Calculated properties

[DFT (r2SCAN)] ScSiSe (001) surface [P4/nmm, tetragonal] (remark: on (001), next to Sc and Se): r2SCAN H₂(g) dissociative chemisorption barrier = 2.07 eV, r2SCAN transition-state energy for H₂ dissociation = 2.07 eV, energy of dissociatively adsorbed H₂ with adjacent fragments, using the r²SCAN functional = 1.88 eV
[DFT (r2SCAN)] Zr6Hg6C5 [P-3m1], (0001) surface (remark: on (0001), next to Hg): r2SCAN H₂(g) dissociative chemisorption barrier = 1.83 eV, r2SCAN transition-state energy for H₂ dissociation = 1.83 eV, energy of dissociatively adsorbed H₂ with adjacent fragments, using the r²SCAN functional = 1.44 eV
[DFT (r2SCAN)] CsTa13GaBi4 [P2/m], (001) surface (remark: on the first side of (001), next to Bi and Cs): r2SCAN H₂(g) dissociative chemisorption barrier = 1.57 eV, energy of dissociatively adsorbed H₂ with adjacent fragments, using the r²SCAN functional = 0.98 eV, r2SCAN transition-state energy for H₂ dissociation = 1.57 eV
[DFT (r2SCAN)] Rh₃In₂Al (001) surface [P2/m, monoclinic] (remark: on (001), nearest to Rh): r2SCAN H₂(g) dissociative chemisorption barrier = 0.14 eV
[DFT (r2SCAN)] Re₅Fe₂Al₃Sb₂ (001) surface [I4mm, tetragonal] (remark: on the first side of (001), next to Sb): r2SCAN H₂(g) dissociative chemisorption barrier = 2.19 eV, r2SCAN transition-state energy for H₂ dissociation = 2.19 eV, energy of dissociatively adsorbed H₂ with adjacent fragments, using the r²SCAN functional = 1.85 eV
[DFT (r2SCAN)] Mg9Ni4Cu5Sb9 [I-4m2], (100) surface (remark: on (100), nearest to Ni): r2SCAN H₂(g) dissociative chemisorption barrier = 0.1 eV
[DFT (r2SCAN)] Sr₃GeO₅ (101) surface [P4/ncc, tetragonal] (remark: on (101), next to O and Sr): r2SCAN H₂(g) dissociative chemisorption barrier = 0.04 eV, r2SCAN activation energy for dissociation of adsorbed H₂ = 0.18 eV, r2SCAN transition-state energy for H₂ dissociation = 0.04 eV, energy of dissociatively adsorbed H₂ with adjacent fragments, using the r²SCAN functional = -1.22 eV
[DFT (r2SCAN)] Ba7Nb2O12 [R32], (01-12) surface (remark: on (01−12), next to Ba and O): r2SCAN H₂(g) dissociative chemisorption barrier = 0.02 eV, r2SCAN activation energy for dissociation of adsorbed H₂ = 0.17 eV, r2SCAN transition-state energy for H₂ dissociation = 0.02 eV, energy of dissociatively adsorbed H₂ with adjacent fragments, using the r²SCAN functional = -0.16 eV
[DFT (r2SCAN)] In₅Al₇N₇ (100) surface [Cm, monoclinic] (remark: on the first side of (100), next to In): r2SCAN H₂(g) dissociative chemisorption barrier = 1.5 eV, energy of dissociatively adsorbed H₂ with adjacent fragments, using the r²SCAN functional = 1.26 eV, r2SCAN transition-state energy for H₂ dissociation = 1.50 eV
[DFT (r2SCAN)] ScIn₂O₂ (0001) surface [R3̄m, rhombohedral] (remark: on (0001), next to In): r2SCAN H₂(g) dissociative chemisorption barrier = 2 eV, r2SCAN transition-state energy for H₂ dissociation = 2.00 eV, energy of dissociatively adsorbed H₂ with adjacent fragments, using the r²SCAN functional = 2.00 eV
[DFT (r2SCAN)] Y₄Ga₂O₉ (101̄) surface [P2₁/c, monoclinic] (remark: on (10−1), with the saddle 0.05 eV below the gas): r2SCAN H₂(g) dissociative chemisorption barrier = 0 eV
[DFT (r2SCAN)] TiSi₂ (116) surface [I4₁/amd, tetragonal] (remark: on (116), with the saddle 0.02 eV below the gas): r2SCAN H₂(g) dissociative chemisorption barrier = 0 eV
[DFT (r2SCAN)] W₆TeI₁₀ (011̄2) surface [R32, rhombohedral] (remark: on the first side of (01−12), next to Te and W): r2SCAN H₂(g) dissociative chemisorption barrier = 2.79 eV, r2SCAN activation energy for dissociation of adsorbed H₂ = 3.21 eV, r2SCAN transition-state energy for H₂ dissociation = 2.79 eV
[DFT (r2SCAN)] CsTa₉GaTe₄ (001) surface [P4/mmm, tetragonal] (remark: on (001), nearest to Ta and Te): r2SCAN H₂(g) dissociative chemisorption barrier = 1.61 eV, r2SCAN transition-state energy for H₂ dissociation = 1.61 eV
[DFT (r2SCAN)] Ac₆PtI₁₀ (001) surface [P1̄, triclinic] (remark: on (001), next to Ac): r2SCAN H₂(g) dissociative chemisorption barrier = 0.32 eV, r2SCAN activation energy for dissociation of adsorbed H₂ = 0.37 eV, r2SCAN transition-state energy for H₂ dissociation = 0.32 eV
[DFT (r2SCAN)] ZrPdAu₂ (201) surface [Pmmn, orthorhombic] (remark: on (201), next to Au and Zr): r2SCAN H₂(g) dissociative chemisorption barrier = 0.08 eV, r2SCAN activation energy for dissociation of adsorbed H₂ = 0.38 eV, r2SCAN transition-state energy for H₂ dissociation = 0.08 eV, energy of dissociatively adsorbed H₂ with adjacent fragments, using the r²SCAN functional = -0.49 eV
[DFT (r2SCAN)] Zr2NiSi4SbTe [P4mm], (001) surface (remark: on the second side of (001), next to Te and Zr): r2SCAN H₂(g) dissociative chemisorption barrier = 2 eV, r2SCAN transition-state energy for H₂ dissociation = 2.00 eV
[DFT (r2SCAN)] GaNbO₂ (0001) surface [P6̄m2, hexagonal] (remark: on (0001), next to Ga and O): r2SCAN H₂(g) dissociative chemisorption barrier = 0.72 eV, r2SCAN transition-state energy for H₂ dissociation = 0.72 eV, energy of dissociatively adsorbed H₂ with adjacent fragments, using the r²SCAN functional = 0.64 eV
[DFT (r2SCAN)] TiTa₂Si₆ (001) surface [C222, orthorhombic] (remark: on the TaSi2 side of (001), with the saddle 0.38 eV below the gas): r2SCAN H₂(g) dissociative chemisorption barrier = 0 eV
[DFT (r2SCAN)] Ba₂ZnS₃ (013) surface [Pnma, orthorhombic] (remark: on (013), next to S and Zn): r2SCAN H₂(g) dissociative chemisorption barrier = 1.04 eV, r2SCAN activation energy for dissociation of adsorbed H₂ = 1.12 eV, r2SCAN transition-state energy for H₂ dissociation = 1.04 eV, energy of dissociatively adsorbed H₂ with adjacent fragments, using the r²SCAN functional = 0.72 eV
[DFT (r2SCAN)] BaMnO₂ (0001) surface [P3₁21, trigonal] (remark: on (0001), next to Ba and O): r2SCAN H₂(g) dissociative chemisorption barrier = 0.22 eV, r2SCAN transition-state energy for H₂ dissociation = 0.22 eV
[DFT (r2SCAN)] SrTh3CN3 [Pm-3m], (100) surface (remark: on the SrThN2 side of (100), next to N, Sr and Th): r2SCAN H₂(g) dissociative chemisorption barrier = 0.05 eV, r2SCAN transition-state energy for H₂ dissociation = 0.05 eV
[DFT (r2SCAN)] Lu₂CTe (101̄4) surface [R3̄m, rhombohedral] (remark: on (10−14), next to C and Lu): r2SCAN H₂(g) dissociative chemisorption barrier = 0.16 eV, r2SCAN activation energy for dissociation of adsorbed H₂ = 0.33 eV, r2SCAN transition-state energy for H₂ dissociation = 0.16 eV, energy of dissociatively adsorbed H₂ with adjacent fragments, using the r²SCAN functional = -0.83 eV
[DFT (r2SCAN)] La₂MnO₄ (100) surface [P4₂/ncm, tetragonal] (remark: on (100), next to Mn and O): r2SCAN H₂(g) dissociative chemisorption barrier = 0.42 eV
[DFT (r2SCAN)] K₂ZnSnO₄ (100) surface [I4̄, tetragonal] (remark: on (100), nearest to O and Zn): r2SCAN H₂(g) dissociative chemisorption barrier = 0.44 eV, r2SCAN activation energy for dissociation of adsorbed H₂ = 0.60 eV, r2SCAN transition-state energy for H₂ dissociation = 0.44 eV
[the study of a molecule's splitting in DFT (r²SCAN, on a path from the gas that only a learned potential relaxed)] Cs₃InO₃ (111̄) surface [C2/m, monoclinic] (remark: on (11−1)): r2SCAN H₂(g) dissociative chemisorption barrier = 0 eV
[DFT (r2SCAN)] Sr₅CaSi₂O₁₀ (102) surface [P4cc, tetragonal] (remark: on the first side of (102), with the saddle 0.12 eV below the gas): r2SCAN H₂(g) dissociative chemisorption barrier = 0 eV
[DFT (r2SCAN)] TiCrC2 [R-3m], (10-14) surface (remark: on (10−14), next to C and Ti): r2SCAN H₂(g) dissociative chemisorption barrier = 0.5 eV, r2SCAN activation energy for dissociation of adsorbed H₂ = 0.65 eV, r2SCAN transition-state energy for H₂ dissociation = 0.50 eV, energy of dissociatively adsorbed H₂ with adjacent fragments, using the r²SCAN functional = 0.34 eV
[DFT (r2SCAN)] TaW7 [Im-3m], (110) surface (remark: on the W side of (110), with the saddle 0.44 eV below the gas): r2SCAN H₂(g) dissociative chemisorption barrier = 0 eV
[DFT (r2SCAN)] HfSn₂ (311) surface [Fddd, orthorhombic] (remark: on (311), with the saddle 0.09 eV below the gas): r2SCAN H₂(g) dissociative chemisorption barrier = 0 eV
[DFT (r2SCAN)] monoclinic MoO₂ (101̄) surface (remark: on (10−1), next to Mo and O): r2SCAN H₂(g) dissociative chemisorption barrier = 0.21 eV, r2SCAN activation energy for dissociation of adsorbed H₂ = 0.50 eV, r2SCAN transition-state energy for H₂ dissociation = 0.21 eV, energy of dissociatively adsorbed H₂ with adjacent fragments, using the r²SCAN functional = -0.28 eV
[DFT (r2SCAN)] Ti₆TaZn₃Ga₁₈ (0001) surface [R3̄, rhombohedral] (remark: on (0001), with the saddle 0.17 eV below the gas): r2SCAN H₂(g) dissociative chemisorption barrier = 0 eV